RuCp(CO)2Me/purge/(CH3)2NNH2/purge sequence for thermal Ru ALD on Ru(0001), doses: 10 Pa for 2 s then 100 Pa for 10 s, with 5 s purges | a mean-field microkinetic model on optB88-vdW//rev-vdW-DF2 (worse than guessing on published processes) (remark: this model missed its lab check; the model has no sink for the precursor's carbon, so any that stays limits growth; self-limited growth, with solid C favoured; may be a numerical spike) | net Ru growth per cycle at 400 °C 0.50 atoms/nm²
vacancy-compensated Nd-doped ZrO2 (monoclinic, P21/c) with 18.8% Nd on cation sites and 4.69% vacancies on O sites, 0 GPa, Zr26Nd6O61 quasirandom supercell, single configuration | DFT (LDA) | direction-averaged clamped-strain static permittivity 20.3 | smallest principal component of the clamped static dielectric tensor 17.9 | middle principal static relative permittivity at fixed strain 20.5 | ε_max^S (static, largest principal value) 22.4
non-polar orthorhombic (Pbcn) Hf0.5Zr0.5O2 with Sc on 6.25% of the cation sites, compensating vacancies on 1.56% of the O sites and uncompensated vacancies on 1.56% of the O sites, 0 GPa, Hf15Zr15Sc2O62 quasirandom supercell, single configuration | HSE06 on r²SCAN+rVV10 geometries (remark: not checked against measurements; an electronic state is unsure) | HOMO offset relative to the polar orthorhombic Pca2_1 phase, with levels aligned at the anions -0.23 eV | ΔE_C relative to the polar Pca21 phase (aligned at the anions) -0.41 eV
NH2 overlayer on ScSi(010) (mixed Sc/Si termination, c < a < b), cell cross-section 1.16 nm^2 | RPBE//rev-vdW-DF2 (remark: not checked against measurements; the surface itself rearranges; lies above a mixture of thinner and denser layers in rev-vdW-DF2) | E_f per adsorbate at 11.2 nm⁻² (average, referenced to NH3(g) and H2(g)) -0.23 eV
gas-phase abstraction reaction of NbF5 with SiH3 to give NbF4 and SiH3F | PW6B95-D3(BJ)//ωB97X-D3(BJ) (remark: the same calculation in ωB97M-V missed its lab check on activation energies) | activation enthalpy ΔH‡ at 298 K for the doublet pathway from isolated reactants -9.1 kJ/mol
gas-phase fragmentation of the rearranged GaHF2⁺ cation to F⁺ and neutral GaHF | ωB97M-V//ωB97X-D3(BJ) (remark: not checked against measurements) | energy of dissociation at 0 K 12.76 eV
single gas-phase pair of neutral O and La atoms, lowest electronic state found, relative to the separated-atom limit | scalar-relativistic LDA (remark: not checked against measurements; the basis may hold a barely bound electron too tightly) | pair potential V(r) at r = 0.35 Å 2277.4 eV
ZrO2 (Pca2₁) doped with Ge at 6.25% of the cation sublattice, 0 GPa, Zr30Ge2O64 quasirandom supercell, single configuration | hybrid DFT (HSE06) (remark: not checked against measurements) | calculated energy band gap (counting any defect levels) 5.53 eV